rearranged amorphous HfO2 with F, recoil ejection of O from the surface, PKA: O with 3 O–Hf bonds to the surface, depth from topmost atom: 3.15 Å, direction: outward normal, cell: 1.19 nm², temperature: 0 K | r2SCAN molecular dynamics (remark: not checked against measurements; a learned potential made the glass) | estimated outward translational energy of the desorbed O atom after a recoil of 10.84 eV 0.38 eV | estimated outward translational energy of the desorbed O atom after a recoil of 13.77 eV 3.54 eV
interfacial diffusion of Sn at the Cu(111)/Ti(0001) coincidence interface, 4:3 coincidence cell, rotation angle 30°, Ti strained by -0.6% and -0.6% | RPBE (remark: the same calculation in r2SCAN missed its lab check; an idealized interface; may depend on the cell's width) | Sn–V pair migration energy along [-101] (Cu sites) 0.70 eV | Sn–V pair migration energy along [1-21] (Cu sites) 0.70 eV
reaction Ru(C2H5)Cp(CO)2* → Ru(C2H5)(CO)2* + (Cp)* on Ru(10-15) precovered with 8.9 CO per nm², cell cross-section 1.69 nm^2 | r2SCAN+rVV10//rev-vdW-DF2 (remark: the same calculation in rev-vdW-DF2 missed its lab check on clean surfaces' barriers; the barrier may be far too high, as the path may not begin at the reactant's lowest pose; any barrier to entering the layer is left out; DFT didn't follow the whole path) | saddle-point energy with respect to the gaseous reactant -2.02 eV
hydrolysis of SiH2(OH)–GeH3 (a cluster mimicking SiGe) at the Si–Ge bond promoted by NH3(aq), explicit solvation by 3 further H2O, 1 mol dm⁻³ etchant, by an associative mechanism | ωB97M-V/SMD//B3LYP-D4 (remark: this method missed its lab check; ωB97M-V's barriers for Ge and SiGe are far above those from measured etch rates) | gas-phase electronic energy term in the Gibbs free energy barrier ΔG‡ at 25 °C -26.4 kJ mol⁻¹ | continuum solvation correction ΔΔG_solv to the free-energy barrier at 25 °C 19.6 kJ mol⁻¹ | zero-point vibrational energy (ZPVE) contribution to the Gibbs energy of activation at 25 °C 1.9 kJ mol⁻¹ | thermal enthalpy contribution to the Gibbs free energy of activation at 25 °C -1.8 kJ mol⁻¹ | activation entropy term −TΔS‡ at 25 °C 55.8 kJ mol⁻¹
B migration along the coincidence-lattice interface of Rh(111) with Si-terminated 3C-SiC(111), 4:3 coincidence cell, rotation angle 30°, SiC strained by 0.7% and 0.7% | RPBE (remark: the same calculation in r2SCAN missed its lab check; an idealized interface) | substitutional B energy relative to the most stable B site there 1.13 eV | relative stability of the B interstitial (energy above the lowest-energy B state there) 0.00 eV
bare Ag(111), ordered monolayer of the alkyne C8H6 (R-C≡CH → RCC* + ½ H2, R = phenyl), 3.47 molecules per nm², 1 per cell | rev-vdW-DF2 (remark: this kind of calculation missed its lab check) | coating thickness t (highest atom of the surface before coating to highest atom of the monolayer, H ignored) 6.0 Å
Al3 Sc1 [#221], freestanding 0.71-nm-thick (111)-oriented thin film, 3 layers of atoms, upper face decorated with ordered fluorine adatoms (3.5 nm⁻²), J ∥ [1-21], T = 300 K | PBEsol on rescaled r2SCAN geometries (remark: not checked against measurements; very sensitive to the Fermi level; for the clean film: very sensitive to the Fermi level) | ballistic conductance ratio G/G_clean (same crystallographic direction) 1.04
Al2O3 (amorphous, bare surface), surface Al atom (bonded to 3 O, and to Cl of the adsorbate; 0.2 Å below the adsorbate-free surface's top heavy atom) beside reacted ZrCl4 (split into Cl3Zr (on Al and O) and Cl (on Al)), surface coverage 0.90 nm⁻² | PBEsol ΔSCF on r2SCAN+rVV10 geometries (remark: its lab check passed, but had no case like this; one small patch, and a learned potential made the glass; other products may be lower) | Al 2p3/2 chemical shift referenced to the substrate's own Al 2p3/2 line 0.50 eV
rearranged a-Si3N4 + F + NH system, one impact of a neutral 50 eV Ar atom, impinging along the normal, 0.1 Å off the middle of the widest gap between top atoms, lateral distances 0.24 Å to H sitting 1.7 Å below the top and 0.37 Å to N sitting 2.5 Å below the top, 0 K slab, when the force on the projectile peaks | r2SCAN molecular dynamics (remark: the slab is thin for this impact; one trajectory, not a mean; a learned potential made the glass) | projectile depth below the topmost host atom (negative if above) 1.17 Å
the gas-phase ligand exchange Ir(acac)(CO)2 + GeH4 → IrH(CO)2 + GeH3OC(CH3)(CHC(CH3)(O)), acac: acetylacetonate | ωB97M-V//ωB97X-D3(BJ) (remark: not checked against measurements; the saddle lies below the separated products) | Δ‡H at 298 K (singlet PES, referenced to separated reactants) 127.6 kJ mol⁻¹
Cu(CF3C(O)CC(CF3)O)(ads) → Cu(ads) + CF3C(O)CC(CF3)O(ads) on η2-CuAl(001) (mixed Al/Cu termination, cell axes ordered b < c < a) | harmonic transition-state theory on RPBE//rev-vdW-DF2 (remark: an earlier saddle may be higher) | log10 of the forward rate coefficient in s⁻¹ at 200 °C 10.5 | log10 of the forward rate coefficient in s⁻¹ at 300 °C 10.8 | log10 of the forward rate coefficient in s⁻¹ at 400 °C 11.0 | log10 of the site-normalized backward rate constant in s⁻¹ at unit coverages, 300 °C 8.4
Al3 Ga1 P4 [#215], vanadium at the Ga position, ordered alloy, under the most favorable growth conditions for the defect, Δμ_V = -1.02 eV and Δμ_Ga = -0.22 eV relative to the elemental phases | r2SCAN with HSE06 band edges (remark: not checked against measurements) | formation energy (charge +2, Fermi level at VBM) 1.34 eV | formation energy (charge +1, Fermi level at VBM) 1.23 eV | formation energy (charge 0, Fermi level at VBM) 1.55 eV | formation energy (charge -1, Fermi level at VBM) 3.58 eV | formation energy (charge -2, Fermi level at VBM) 6.51 eV | formation energy with the Fermi level at midgap 1.55 eV